Calculated properties

PBEsol run on polar orthorhombic (Pca21) ZrO2 with Ti on 6.25% of the cation sites, (001) film at 0% biaxial strain, one quasi-random Zr30Ti2O64 cell, single domain, axis 1 the long one and 3 along the polarization as counted from fluorite (remark: not checked against measurements) finished: piezoelectric constant d33,f of a clamped film (along its normal) = -5.72 pm/V
r2SCAN-D4//ωB97X-D3(BJ) run on gas-phase ZrCl₄(PH₃) fragmenting into ZrCl₃(PH₃) and atomic chlorine (remark: not checked against measurements) finished: bond dissociation energy at 0 K = 4.72 eV
DD-RSH-CAM + a hydrogenic model with r2SCAN's band mass run on tantalum(V) nitride (space group Cmcm, no. 63), B interstitial (Bᵢ) (remark: a lower state may be missing; this method missed its lab check) finished: transition level above valence band (+3/+2) = 2.27 eV, transition level below conduction band (+3/+2) = 0.03 eV, transition level above valence band (+2/+1) = 2.29 eV, transition level below conduction band (+2/+1) = 0.01 eV, transition level above valence band (+1/0) = 2.30 eV, transition level below conduction band (+1/0) = 0.00 eV
HSE06 (partly with r2SCAN force constants) + T-matrix and Boltzmann transport run on monoclinic zirconia, N substituting for O (N_O), O_3c site, defect charge -1, scattering by carriers omitted, directional average (remark: the same calculation in r2SCAN missed its lab check on dopants that give free carriers; the defect's scattering is probably a little low; the host's anharmonic force constants fit less well than usual) finished: threshold defect concentration (lowering the lattice thermal conductivity at 300 K by 10%) = 5.4e+20 cm⁻³
HSE06 run on alpha-Al2O3 (space group R-3c), Zr on Al's site, charge 0, spin 1/2, about C1 symmetry, nucleus: Al with 6 O at 1.80 to 2.00 Å, 3.25 Å from the atom with the most spin finished: quadrupole coupling eQVzz/h of ²⁷Al = -4.50 MHz, field-gradient asymmetry η = 0.67, net spin on the atom (in its Voronoi cell) = 0.006 electrons, net s spin on the atom (in its PAW sphere) = 0.002 electrons, net p spin on the atom (in its PAW sphere) = 0.001 electrons, net d spin on the atom (in its PAW sphere) = 0.002 electrons
rev-vdW-DF2 run on surface reaction CH₂NHC_ads → CHNHC_ads + H_ads on single-crystal Ir(111) (remark: not checked against measurements) finished: reaction energy (each species adsorbed separately) = 0.14 eV
B2GP-PLYP-D3(BJ)//ωB97X-D3(BJ) run on gas-phase IrH(PF₃)₄ fragmenting into Ir(PF₃)₄ and atomic hydrogen (remark: not checked against measurements) finished: bond dissociation energy at 0 K = 3.52 eV
ωB97M-V//ωB97X-D3(BJ) run on the gas-phase dissociation RhCp(C2H4)⁻ → Rh(C2H4) + Cp⁻ (remark: not checked against measurements) finished: dissociation energy at 0 K = 2.39 eV
r²SCAN run on non-crystalline InGaZnO₄ formed by cooling at 270 kelvin per picosecond, In atom (bonded to 5 O; to 6 O without the defect; 2.35 Å from the defect) at an O vacancy (charge +2; the missing O was bonded to 1 In and 2 Ga; nearest metals Ga at 1.6 Å, Ga at 2.1 Å, In at 2.3 Å, In at 3.3 Å and Zn at 3.6 Å) (remark: such values missed their lab check, which had only other elements; a learned potential made the glass; includes a lasting rearrangement of the glass) finished: quadrupole coupling C_Q of ¹¹⁵In = 160 MHz, field-gradient asymmetry η = 0.40
r2SCAN+rVV10 run on yttrium-doped tetragonal ZrO₂ (space group P42/nmc) with Y on 6.25% of its cation sites and compensating vacancies on 1.56% of its O sites, 0% biaxial strain relative to the polar phase's (111) plane, lowest-energy orientation for this phase, one Zr₃₀Y₂O₆₃ SQS cell finished: density = 6.020 g/cm³, effective polar phonon frequency = 227 cm-1
rev-vdW-DF2 run on reaction MoH2Cp2* + O* → MoH2(Cp)* + cyclo[CH(O)CHCHCHCH]* on Mo(110) (remark: this method puts whole depositions too far uphill) finished: reaction energy (each species adsorbed separately) = -0.31 eV
HSE06 on r2SCAN geometries run on a-In–Ga–Zn–O with cation ratio In:Ga:Zn = 5:1:3, In atom (neighbours O at 2.13, 2.16, 2.16, 2.20, 2.24 and 2.25 Å; nearest metal Ga at 2.90 Å; 2.87 Å from the defect) at interstitial H (charge 0; as H on metal; nearest metals Zn at 1.7 Å, In at 2.7 Å, In at 2.9 Å, Zn at 2.9 Å and In at 3.5 Å) (remark: a learned potential made the glass; the structure isn't a minimum in HSE06; this form is never the stable one in HSE06) finished: net s spin on the atom (in its PAW sphere) = -0.002 electrons, net p spin on the atom (in its PAW sphere) = -0.002 electrons, net d spin on the atom (in its PAW sphere) = 0.000 electrons